Computed values

| crystal | space group | case | functional | K_0 [GPa] | experimental value |
|---|---|---|---|---|---|
| Nb10Si7 | No. 162 | - | r2SCAN | 198 | - |
| Ag7Ga | Pmmm | - | GFN1-xTB (tight binding) | 96 | - |
| BaS | No. 194 | - | BEEF-vdW | 39 | BaS (Fm-3m): bulk modulus 55.6 GPa |
| CsAuBr2I | I4/mmm | - | r2SCAN | 12 | - |
| SrCaRh2In8 | No. 25 | - | PET-OMat-S (machine-learned potential) | 58 | - |
| Ti6RuCu | No. 139 | - | PET-MAD-S 1.6 (machine-learned potential) | 114 | - |
| Ba2AlO4 | No. 139 | - | SevenNet-l3i5 (machine-learned potential) | 83 | - |
| MgCd2Sc6Ga3 | C2/m | - | r2SCAN | 76 | - |
| Cr4Ru | No. 87 | - | MACE-MPA-0 (machine-learned potential) | 208 | - |
| MnAl2 | No. 123 | on the lattice of MnGa2 | PBEsol | 102 | - |
| IAtCl2 | No. 2 | - | r2SCAN+D3(BJ) | 10 | - |
| TiIrCoCu | No. 216 | on the lattice of TiIrCoAl | MACE-MPA-0 (machine-learned potential) | 166 | - |
| Ti2C | No. 164 | - | r2SCAN | 144 | - |
| CsRbAgBi | No. 11 | - | MACE-MPA-0 (machine-learned potential) | 14 | - |
| CoGe2 | No. 12 | - | r2SCAN | 137 | - |
| Hf5Se4 | I4/m | - | PET-OMat-S (machine-learned potential) | 89 | - |
| Sr2PI | No. 166 | on the lattice of Sr2AsI | PET-OMat-S (machine-learned potential) | 23 | - |
| Ru3CuAl2 | No. 156 | - | MACE-MPA-0 (machine-learned potential) | 184 | - |
| LiBa4Ta3O12 | No. 229 | - | PBEsol | 138 | - |
| PbSn4S5 | No. 12 | - | PET-OMat-S (machine-learned potential) | 53 | - |
| BeMg3S4 | No. 215 | - | PET-MAD-S 1.6 (machine-learned potential) | 67 | - |
| Sc6RuSe2 | No. 189 | - | SevenNet-0 (machine-learned potential) | 81 | - |
| Zn2Cd2S2SeTe | Amm2 | - | PET-OMat-S (machine-learned potential) | 50 | - |
| Ni3P-type Ta3Ge | - | - | PET-MAD-S 1.6 (machine-learned potential) | 180 | - |